Computed values

HSE06 on r²SCAN geometries predicts that an O atom (bonded to 1 In, 2 Ga and 1 Zn; to 2 Ga and 1 Zn without the defect; 3.83 Å from the defect) at an O vacancy holding one H (charge -1; as H on metal; the missing O was bonded to 2 In, 1 Ga and 1 Zn; nearest metals In at 1.3 Å, In at 2.1 Å, Ga at 2.3 Å, Zn at 2.7 Å and Ga at 3.4 Å) in amorphous InGaZnO4 (cooled at 3 K/ps) (remark: such values missed their lab check; a learned potential made the glass; metals trap two of the electrons, and in HSE06 such forms are almost never as stable as charge +1) has a ¹⁷O C_Q of -4.07 MHz.
PBEsol on HSE06 geometries predicts that a pair made of a Zn interstitial and N at the O position in ZnO (charge +2, spin 1/2, about C1 symmetry, nucleus: Zn with 3 O at 1.91 to 2.00 Å and 1 N at 2.20 Å, 2.2 Å from the atom with the most spin) has a ⁶⁷Zn quadrupolar coupling constant CQ of 24.6 MHz and a spin density integrated over the atom's Voronoi cell of 0.025 electrons.
HSE06-D3(BJ)//r²SCAN+rVV10 gives a full inhibitor layer of methanesulfonic acid (bound by MeSO3H + OH* → CH3SO3* + H2O) on amorphous HfO2 with 6.7 OH per nm² (1.19 nm² cell, 4.2 molecules per nm²) (remark: r2SCAN+rVV10 missed its lab check on layers' densities and losses; one patch of a glass that a learned potential made) a total reaction energy of the layer divided by its number of molecules of -1.09 eV and a reaction energy of putting back the most weakly held molecule of -0.38 eV.
transition-state theory on rev-vdW-DF2//r²SCAN+rVV10 predicts that hexafluoroacetylacetone (enol) adsorbed on amorphous SiO2 film surface with an areal OH density of 4.1/nm² (1.45 nm² cell) (remark: not checked against measurements; one patch of a glass that a learned potential made; the slab has a lower form) has an Arrhenius activation energy of molecular desorption at 250 °C of 0.68 eV, a log10 of the molecular desorption rate constant in s⁻¹ at 150 °C of 10.1, a log10 of the molecular desorption rate constant in s⁻¹ at 250 °C of 11.7 and a log10 of the molecular desorption rate constant in s⁻¹ at 350 °C of 12.7.
optB88-vdW//rev-vdW-DF2 gives Ti(NH2)CpCl adsorbed on N/Ti-terminated TiN(100) (remark: the same calculation in rev-vdW-DF2 missed its lab check) a formation energy relative to Ti(s), CH4(g), HCl(g), NH3(g) and H2(g) of 0.45 eV.
r²SCAN molecular dynamics predicts that a lattice Si atom given an initial recoil energy in Si in No. 227 (bonded to 4 Si, 144-atom cell at 0 K, kicked about 3° off [211], 22° from pointing at a bonded neighbour, on a line that passes 0.9 Å from the Si atom 2.2 Å ahead) has a maximum kinetic energy of any atom other than the PKA at a recoil energy of 17.2 eV of 7.9 eV.
rev-vdW-DF2 gives Ti(CH3) adsorbate on Al-terminated γ-TiAl (110) a Bader charge on the adsorbate (net) of -0.02 e, a ΔΦ upon adsorption (1 adsorbate per 1.37 nm²) of -0.37 eV and a highest adsorbate normal-mode frequency (harmonic approximation) of 3007 1/cm.
HSE06 on r²SCAN geometries gives an O atom (bonded to 1 In, 1 Ga and 1 Zn; 3.08 Å from the defect) at an O vacancy holding one H (charge +1; as H on metal; the missing O was bonded to 1 In, 1 Ga and 2 Zn; nearest metals Ga at 1.9 Å, Zn at 2.0 Å, Zn at 2.4 Å, In at 2.8 Å and Zn at 3.6 Å) in amorphous In-Ga-Zn-O (In:Ga:Zn = 1:3:6) (remark: such values missed their lab check; a learned potential made the glass) a ¹⁷O C_Q of 4.61 MHz.
scalar-relativistic r²SCAN gives the iron–hafnium neutral-atom pair in isolation (lowest electronic state found, relative to the separate atoms) (remark: not checked against measurements) a V(r = 0.7 Å) of 661.7 eV, a V(r = 0.8 Å) of 363.5 eV and a V(r = 0.9 Å) of 204.5 eV.
DFT-r2SCAN predicts that a Ga atom (bonded to 4 O; 2.72 Å from the defect) at interstitial H (charge +1; as a hydroxyl; nearest metals Ga at 2.7 Å, In at 2.8 Å, In at 2.8 Å, In at 2.8 Å and Zn at 2.9 Å) in amorphous In-Ga-Zn-O (In:Ga:Zn = 3:1:2) (remark: such values missed their lab check; a learned potential made the glass; includes a lasting rearrangement of the glass) has a nuclear quadrupole coupling constant C_Q of ⁷¹Ga of -13.9 MHz and a ηQ of 0.52.
ωB97M-V/SMD//B3LYP-D4 gives the aqueous cleavage of the Si-F bond of SiH3-F by water (helped by HF) (3 further explicit waters, etchant at 1 mol/L, an alternative to the lowest path found, associative path) (remark: this method missed its lab check) an activation free energy at 25 °C (largest rise from the reactants or any earlier minimum) of 67.6 kJ/mol.
harmonic transition-state theory on optB88-vdW//rev-vdW-DF2 predicts that the reaction CH3F* → CH3* + F* on Mo(111) (remark: the same calculation in rev-vdW-DF2 missed its lab check on barriers) has a log10 of the forward rate constant in s⁻¹ at 200 °C of 5.6, a log10 of the forward rate constant in s⁻¹ at 300 °C of 6.7, a log10 of the forward rate constant in s⁻¹ at 400 °C of 7.4, a base-10 logarithm of the per-site reverse rate constant in s⁻¹ at 300 °C and unit coverages of -12.2 and a log10 of the reactive sticking probability at 300 °C of -4.3.
ωB97X-D3(BJ) predicts that gaseous MnBr(CO)2⁻ (quartet, anion of: bromodicarbonylmanganese) (remark: a ground state's spin is unsure) has a stockholder (Hirshfeld) charge on Mn of 0.03 e, a stockholder (Hirshfeld) charge on Br of -0.45 e, a net Hirshfeld charge of each carbonyl (CO) ligand of -0.29 e, a net Hirshfeld spin population at the Mn site of 3.56, a net Hirshfeld spin population at the Br site of 0.09 and a Hirshfeld spin population on each CO ligand of -0.32.
harmonic transition-state theory on optB88-vdW//rev-vdW-DF2 gives the reaction (CH3)2NNH2* → N(CH3)2* + NH2* on Cu(111) (remark: the same calculation in rev-vdW-DF2 missed its lab check on barriers) a log10 of the forward rate constant in s⁻¹ at 200 °C of 6.2, a log10 of the forward rate constant in s⁻¹ at 300 °C of 7.5, a log10 of the forward rate constant in s⁻¹ at 400 °C of 8.5, a base-10 logarithm of the per-site reverse rate constant in s⁻¹ at 300 °C and unit coverages of 2.2 and a log10 of the reactive sticking probability at 300 °C of -2.1.
ωB97M-V//ωB97X-D3(BJ) gives the gas-phase dissociation Hf(MeCp)(NMe2)2⁻ → Hf(NMe2)2 + MeCp⁻ (remark: not checked against measurements; more diffuse functions might bind the anion more) an energy change on dissociation at 0 K of 2.53 eV.
DFT-PBEsol gives anti-CdI2-type Ta2C (r2SCAN structure) a product of bulk resistivity and electron mean free path for current along a, with constant mean free path of 24.6 ×10⁻¹⁶ Ω m², a (ρ₀λ)_c, constant mean free path of 20.8 ×10⁻¹⁶ Ω m² and a resistivity scaling figure of merit ρλ (constant-λ approximation, from orientation-averaged σ) of 23.2 ×10⁻¹⁶ Ω m².
rev-vdW-DF2 predicts that SiI3N(C(CH3)(NCH(CH3)2))(CH(CH3)2) adsorbed on Co/Si-terminated CoSi2(110) (remark: this method missed its lab check; a lower, chelated state may have been missed) has an adsorption energy E_ads (negative = bound) of -0.86 eV and a formation energy relative to CH4(g), NH3(g), SiH4(g), HI(g) and H2(g) of 3.23 eV.
r²SCAN ΔSCF on HSE06 geometries gives an O atom (bonded to 4 Al at 1.85 to 1.93 Å; 5.6 Å into the amorphous Al2O3 from the interface) in a stack of Al2O3 on arsenic-terminated (001) In0.5Ga0.5As (remark: atoms' shifts narrowly missed their lab check; one small model of the interface; the alloy is an ordered stand-in) a core-level shift (CLS) of O 1s from its mean binding energy at interior sites of the amorphous Al2O3 of -0.41 eV.
r²SCAN+rVV10//rev-vdW-DF2 predicts that CHC adlayer on the Ni(111) surface (0.85 nm² cell) (remark: not checked against measurements) has an adsorbate formation energy averaged over the layer, 1.2 nm⁻², with chemical potentials set by CH4(g) and H2(g) of 2.81 eV, an adsorbate formation energy averaged over the layer, 2.4 nm⁻², with chemical potentials set by CH4(g) and H2(g) of 2.79 eV, an adsorbate formation energy averaged over the layer, 3.5 nm⁻², with chemical potentials set by CH4(g) and H2(g) of 2.82 eV, an adsorbate formation energy averaged over the layer, 4.7 nm⁻², with chemical potentials set by CH4(g) and H2(g) of 2.83 eV, an adsorbate formation energy averaged over the layer, 5.9 nm⁻², with chemical potentials set by CH4(g) and H2(g) of 3.12 eV and an adsorbate formation energy averaged over the layer, 7.1 nm⁻², with chemical potentials set by CH4(g) and H2(g) of 3.28 eV.
r²SCAN-D4//PBE0-D3(BJ) predicts that the gas-phase reaction TiH(OMe)3 → Ti(OMe)2 + MeOH (remark: not checked against measurements; the saddle lies below the separated products; the program warned about an electronic state; the products need a change of spin) has a single-step barrier height in enthalpy at 298 K of 245.2 kJ/mol.
HSE06-D3(BJ) on r²SCAN+rVV10 geometries predicts that a 0°-aligned BN bilayer undergoing interlayer slip from Ab-Bc to Ab-Ca stacking (sites lettered from the bottom, anions in capitals) (remark: not checked against measurements) has a change in the electrostatic potential step (top vacuum minus bottom vacuum) of -218.3 mV and a reversible 2D polarisation P⊥ (half the absolute change in perpendicular dipole moment per unit area) of 0.967 pC/m.
DFT-r2SCAN predicts that ZrO2 in the polar orthorhombic Pca2_1 phase ((111) film at -1% biaxial strain, uniform polarization reversal through the tetragonal structure) (remark: not checked against measurements) has an energy barrier to polarisation reversal, ΔEb of 39.2 meV per formula unit and a Ps = ΔP/2 along the c axis of 54.1 μC cm⁻².
B2GP-PLYP-D3(BJ)//ωB97X-D3(BJ) gives gaseous CuCp(NCMe) (name: (acetonitrile)(cyclopentadienyl)copper) (remark: not checked against measurements) an IP_vert of 6.82 eV, an adiabatic IE of 6.73 eV, an adiabatic EA (anion rearranges during geometry optimization) of 0.00 eV and a vertical electron detachment energy of the rearranged anion of 1.11 eV.
RPBE//rev-vdW-DF2 predicts that CH3C(CH)CH3* dissociation to CH3C(C)CH3* + H* at the (10-11) surface of ruthenium (remark: not checked against measurements) has a ΔE of reaction with adsorbates at infinite separation of -0.57 eV.
r²SCAN with HSE06 band edges gives Ru in an interstitial position in B-Ta2O5 (in the growth that favours it most, with chemical potentials relative to the elements of 0 eV for Ru) (remark: a lower state may be missing; an unsure finite-size correction; not checked against measurements) a formation energy in the +5 charge state with the Fermi level at the valence band maximum of -10.23 eV and a formation energy in the +4 charge state with the Fermi level at the valence band maximum of -8.60 eV.
optB88-vdW//rev-vdW-DF2 gives the reaction WCl6* + Si(CH3)3* → WCl5* + SiCl(CH3)3* on W(110) (remark: this method puts whole depositions too far uphill) a ΔE of reaction with adsorbates at infinite separation of -2.45 eV.
ωB97M-V//ωB97X-D3(BJ) gives the gas-phase ion-pair formation e⁻ + Zr(MeCp)2 → Zr(MeCp)⁺ + MeCp⁻ + e⁻ (remark: not checked against measurements) a thermochemical threshold Eth(0 K) of 8.52 eV.
RPBE on rescaled rev-vdW-DF2 geometries predicts that Mo in place of one Ta atom 0.8 Å below the Si-terminated TaSi2(10-12) surface (remark: the same calculation in rev-vdW-DF2 missed its lab check on pure metals) has a reaction energy ΔE for host + Mo(s) → Mo-substituted host + Ta(s) of -0.08 eV and an energy change on moving the impurity to this site from an equivalent site 4.2 Å below the surface of -0.23 eV.
harmonic transition-state theory on r²SCAN+rVV10//rev-vdW-DF2 gives the reaction of adsorbed PtCl2(CO)2 with adsorbed SiI3 to give adsorbed PtCl(CO)2 and SiClI3 on silicon-terminated PtSi(011) (lattice constants b < a < c) (remark: the same calculation in rev-vdW-DF2 missed its lab check on barriers; a pose with a barely broken bond is lower; the path may rise further; only an estimate, as no saddle converged) a log10 of the site-normalized forward rate constant in s⁻¹ at unit coverages, 200 °C of 8.9, a log10 of the site-normalized forward rate constant in s⁻¹ at unit coverages, 300 °C of 9.7 and a log10 of the site-normalized forward rate constant in s⁻¹ at unit coverages, 400 °C of 10.2.
DFT-PBEsol predicts that Ag grown pseudomorphically on Rh(100) (remark: the same calculation in r2SCAN+rVV10 missed its lab check on wetting) has a differential formation energy per atom of monolayer 1, unstrained bulk metal reference (wetting if negative) of -0.42 eV, a formation energy per atom of monolayer 2 relative to the unstrained bulk metal of 0.04 eV, a formation energy per atom of monolayer 3 relative to the unstrained bulk metal of 0.07 eV, a Δγ = (EML/sub − E_sub − N E_bulk)/A of -0.94 J m-2, a −E_ads per atom for the first monolayer, relative to free atoms (positive = bound) of 3.51 eV and an energy change per atom on swapping the first monolayer with the substrate's outermost layer of 1.15 eV.
a collision-limit estimate on CCSD(T)//PBE0-D3(BJ) predicts that the gas-phase reaction GaF3(py) → GaF3 + pyridine (py: pyridine) (remark: not checked against measurements) has a common logarithm of an upper bound on the high-pressure-limit rate constant in s⁻¹ at 200 °C of -1.1, a common logarithm of an upper bound on the high-pressure-limit rate constant in s⁻¹ at 300 °C of 2.2 and a common logarithm of an upper bound on the high-pressure-limit rate constant in s⁻¹ at 400 °C of 4.5.
r²SCAN ΔSCF on r²SCAN+rVV10 geometries gives a Nb atom (bonded to 5 Cl, and to O of the surface) of intact adsorbed NbCl5 on amorphous Al2O3 with 7.2 OH per nm² (coverage 0.90 per nm²) (remark: not checked against measurements; one small patch, and a learned potential made the glass; the surface is metastable, as it has a lower form; less sure, as electrons probably drifted into a level that the hole pulls down; less sure for a transition metal in a compound) a ΔEB(Nb 3d5/2) relative to Nb bound to 5 Cl in NbCl5(g) of -1.65 eV and a final-state effect on the Nb 3d5/2 core-electron binding energy shift from Nb bonded to 5 Cl in gaseous NbCl5 of -1.05 eV.